Calculated properties

[LDA] PdNiSi2(010) slab [P2_1/m, #11], film thickness 5.1 Å: surface energy γ = 1.86 J m⁻²
[MACE-MPA-0 (machine-learned potential)] open-framework Si (Si24) [Cmcm], neutral Si vacancy (site 3 of 3), 36-atom cell, from the pure elements: formation enthalpy = 2.45 eV